First-principles data

* InP (F-43m), Ni on In's site at the P core of the Lomer edge dislocation, Burgers vector 1/2⟨110⟩, line along ⟨110⟩, glide plane (001), core structure: 5/7 ring, one defect per 16.7 Å of line: HSE06 on r²SCAN geometries (remark: the same calculation in r2SCAN missed its lab check in Si; includes the potential of a charged line, which depends on the cell; the crystal between the cell's cores is strongly sheared) segregation energy to the dislocation for charge state -1, sign chosen so that positive means attraction 0.80 eV
* GaAs (F-43m), substitutional Sb on the As site at the As core of a Lomer dislocation, Burgers vector 1/2⟨110⟩, line along ⟨110⟩, glide plane (001), core structure: 5/7 ring, one defect per 16.0 Å of line: r²SCAN (remark: this method missed its lab check in Si; the crystal between the cell's cores is strongly sheared) segregation energy to the dislocation with E<sub>F</sub> at VBM + 0.24 eV, sign chosen so that positive means attraction 0.41 eV, segregation energy to the dislocation with E<sub>F</sub> at VBM + 0.37 eV, sign chosen so that positive means attraction 0.41 eV
* SiC (P63mc), Mg on Si's site at the C core of the basal 90° Shockley partial, 4H polytype, Burgers vector 1/3⟨1-100⟩, line along ⟨11-20⟩, glide plane (0001), core structure: glide set, with the single-period reconstruction, one defect per 12.3 Å of line: r²SCAN (remark: this method missed its lab check in Si) dislocation binding energy with the Fermi level at the middle of the band gap, positive if attractive, defect charge -2 in the bulk and -1 at the dislocation core 0.93 eV, segregation energy to the dislocation for charge state 0, sign chosen so that positive means attraction 1.95 eV, segregation energy to the dislocation for charge state -1, sign chosen so that positive means attraction 1.35 eV, segregation energy to the dislocation for charge state -2, sign chosen so that positive means attraction 0.99 eV
* Ge (Fd-3m), titanium on the germanium site at the undissociated screw dislocation, Burgers vector 1/2⟨110⟩, line along ⟨110⟩, core structure: glide set, reconstructed with a double period, one defect per 16.1 Å of line: r²SCAN (remark: this method missed its lab check in Si; the clean core has a lower form, which was corrected for; the clean dislocation would itself be charged) dislocation binding energy (positive = attractive), E<sub>F</sub> at 48% of the gap above the VBM, charge -1 at the core and 0 in the bulk 1.14 eV
* AlAs (F-43m), Be_Al substitutional defect at a 90° Shockley partial with As core, Burgers vector 1/6⟨112⟩, line along ⟨110⟩, glide plane (111), core structure: glide set, with the double-period reconstruction, one defect per 16.1 Å of line: HSE06 on r²SCAN geometries (remark: the same calculation in r2SCAN missed its lab check in Si; includes the potential of a charged line, which depends on the cell) segregation energy to the dislocation for charge state -1, sign chosen so that positive means attraction 0.54 eV
* Si (Fd-3m), W_i at the Frank partial (vacancy type), Burgers vector 1/3⟨111⟩, line along ⟨110⟩, fault plane (111), core structure: 5/7 ring, with every atom fourfold, one defect per 15.4 Å of line: HSE06 on r²SCAN geometries (remark: the same calculation in r2SCAN missed its lab check) segregation energy to the dislocation for charge state 0, sign chosen so that positive means attraction 1.73 eV, segregation energy to the dislocation for charge state +1, sign chosen so that positive means attraction 1.47 eV
* GaP (F-43m), Cu_Ga substitutional defect at a 30° Shockley partial with P core, Burgers vector 1/6⟨112⟩, line along ⟨110⟩, glide plane (111), core structure: glide set, with its core atoms paired along the line, one defect per 15.4 Å of line: r²SCAN (remark: this method missed its lab check in Si; includes the potential of a charged line, which depends on the cell) segregation energy to the dislocation with E<sub>F</sub> at VBM + 0.29 eV, sign chosen so that positive means attraction 0.88 eV, segregation energy to the dislocation with E<sub>F</sub> at VBM + 1 eV, sign chosen so that positive means attraction 0.70 eV
* Ag (Fm-3m), Bi on Ag's site at the 1/2⟨110⟩ edge dislocation, Burgers vector 1/2⟨110⟩, line along ⟨112⟩, glide plane (111), one defect per 9.9 Å of line: r²SCAN on PBEsol geometries (remark: this method missed its lab check) binding energy to the dislocation (positive = attractive) 0.37 eV